Simulation summary

a-SiO2 with a surface OH coverage of 4.1 per nm², reaction O-H* + MoCp2H2 → O-MoH(C5H5)2* + H2 (MoCp2H2 = bis(cyclopentadienyl)dihydridomolybdenum) at a full inhibitor layer of (dimethylamino)trimethylsilane (bound by SiMe3(NMe2) + H* → SiC3H9* + C2H7N; 2.8 per nm²), 1.45 nm² supercell, gas pressure 10 Pa; transition-state theory on optB88-vdW//r2SCAN+rVV10 (remark: not checked against measurements; from a constrained structure, not a true saddle; one patch of a glass that a learned potential made; the slab has a lower form; with estimated vibrations); common logarithm of the net per-site reaction rate in s⁻¹ at 150 °C, competition from other reactions ignored -33.8; common logarithm of the net per-site reaction rate in s⁻¹ at 250 °C, competition from other reactions ignored -27.4; common logarithm of the net per-site reaction rate in s⁻¹ at 350 °C, competition from other reactions ignored -23.1
NH2/NH-terminated amorphous Si3N4 (4.3 NH2/nm², 4.3 NH/nm²), reaction N-H* + MoO2Cl2 → N-MoO2Cl* + HCl at a full inhibitor layer of pinacolborane (bound by HBpin + H* → BC6H12O2* + H2; 1.7 per nm²), 1.16 nm² supercell, gas pressure 10 Pa; transition-state theory on HSE06-D3(BJ)//r2SCAN+rVV10 (remark: not checked against measurements; an unconfirmed saddle; its edge-sharing tetrahedra may be unusually reactive; one patch of a glass that a learned potential made; the slab has a lower form; with estimated vibrations); common logarithm of the net per-site reaction rate in s⁻¹ at 250 °C, competition from other reactions ignored -4.1; common logarithm of the net per-site reaction rate in s⁻¹ at 400 °C, competition from other reactions ignored -3.5; common logarithm of the net per-site reaction rate in s⁻¹ at 550 °C, competition from other reactions ignored -3.1
clean W(110), reaction Hf(NMe2)4 → Hf(NMe2)3* + NMe2* (Hf(NMe2)4 = tetrakis(dimethylamido)hafnium) at a full inhibitor layer of 2,2,6,6-tetramethyl-3,5-heptanedione (enol) (bound by Hthd → C11H19O2* + ½ H2; 1.3 per nm²), 1.48 nm² supercell, gas pressure 10 Pa; transition-state theory on r2SCAN+rVV10 (remark: not checked against measurements; the product can fall back, so it assumes a further step that takes 1 s; with estimated vibrations); common logarithm of the net per-site reaction rate in s⁻¹ at 150 °C, competition from other reactions ignored -19.5; common logarithm of the net per-site reaction rate in s⁻¹ at 250 °C, competition from other reactions ignored -19.6; common logarithm of the net per-site reaction rate in s⁻¹ at 350 °C, competition from other reactions ignored -19.6
clean Ru(0001), reaction [CH3O3S]* + HfCl4 → Cl* + [CH3O3S]HfCl3* at a full inhibitor layer of methanesulfonic acid (bound by MeSO3H → CH3SO3* + ½ H2; 5.7 per nm²), less one molecule per cell,, 1.57 nm² supercell, gas pressure 10 Pa; transition-state theory on rev-vdW-DF2//r2SCAN+rVV10 (remark: not checked against measurements; from a constrained structure, not a true saddle; the product can fall back, so it assumes a further step that takes 1 s; the top may be a constrained point on the way into the layer; with estimated vibrations); common logarithm of the net per-site reaction rate in s⁻¹ at 150 °C, competition from other reactions ignored 0.0; common logarithm of the net per-site reaction rate in s⁻¹ at 250 °C, competition from other reactions ignored 1.5; common logarithm of the net per-site reaction rate in s⁻¹ at 350 °C, competition from other reactions ignored 1.1
bare TiN(100), reaction [C5H4N]* + MoO2Cl2 → Cl* + [C5H4N]MoO2Cl* at a full inhibitor layer of pyridine (bound by pyridine → C5H4N* + ½ H2; 4.5 per nm²), less one molecule per cell,, 1.78 nm² cell, gas at 10 Pa; transition-state theory on rev-vdW-DF2//r2SCAN+rVV10 (remark: not checked against measurements; from a constrained structure, not a true saddle; in the adsorbed product the ligand only bridges to the surface; the adsorbed precursor is ionized, so this holds only at about one per cell; the product can fall back, so it assumes a further step that takes 1 s; the top may be a constrained point on the way into the layer; with estimated vibrations); common logarithm of the net per-site reaction rate in s⁻¹ at 250 °C, competition from other reactions ignored -9.8; common logarithm of the net per-site reaction rate in s⁻¹ at 400 °C, competition from other reactions ignored -10.8; common logarithm of the net per-site reaction rate in s⁻¹ at 550 °C, competition from other reactions ignored -11.4
a-Al2O3 with a surface OH coverage of 7.2 per nm², reaction O-H* + MoO2Br2 → O-MoO2Br* + HBr at a full inhibitor layer of acetic acid (bound by AcOH + OH* → C2H3O2* + H2O; 5.4 per nm²), 1.11 nm² supercell, gas pressure 10 Pa; transition-state theory on HSE06-D3(BJ)//r2SCAN+rVV10 (remark: not checked against measurements; one patch of a glass that a learned potential made; the reference layer relaxed to a lower form; the slab has a lower form; with estimated vibrations); common logarithm of the net per-site reaction rate in s⁻¹ at 250 °C, competition from other reactions ignored -8.4; common logarithm of the net per-site reaction rate in s⁻¹ at 400 °C, competition from other reactions ignored -6.6; common logarithm of the net per-site reaction rate in s⁻¹ at 550 °C, competition from other reactions ignored -5.5
a-HfO2 with a surface OH coverage of 6.7 per nm², reaction O-H* + SiPh(OMe)3 → O-SiPh(OMe)2* + MeOH (SiPh(OMe)3 = trimethoxy(phenyl)silane), 1.19 nm² supercell, gas pressure 10 Pa; transition-state theory on ωB97M-V//r2SCAN+rVV10 (remark: r2SCAN+rVV10 missed its lab check on sticking probabilities; includes a surface proton's move; one patch of a glass that a learned potential made; the saddle covers only part of the step); common logarithm of the net per-site reaction rate in s⁻¹ at 150 °C, competition from other reactions ignored 4.2; common logarithm of the net per-site reaction rate in s⁻¹ at 250 °C, competition from other reactions ignored 4.0; common logarithm of the net per-site reaction rate in s⁻¹ at 350 °C, competition from other reactions ignored 3.0; common logarithm of the net per-site reaction rate in s⁻¹ at 450 °C, competition from other reactions ignored 2.0
bare Mo(110), reaction MoCl5 → MoCl4* + Cl* at a full inhibitor layer of pentanenitrile (bound by BuCN → C5H8N* + ½ H2; 2.6 per nm²), 1.54 nm² cell, gas at 10 Pa; transition-state theory on r2SCAN+rVV10 (remark: not checked against measurements; other bonds change too; the product can fall back, so it assumes a further step that takes 1 s; with estimated vibrations); common logarithm of the net per-site reaction rate in s⁻¹ at 250 °C, competition from other reactions ignored 4.1; common logarithm of the net per-site reaction rate in s⁻¹ at 400 °C, competition from other reactions ignored 3.3; common logarithm of the net per-site reaction rate in s⁻¹ at 550 °C, competition from other reactions ignored 0.2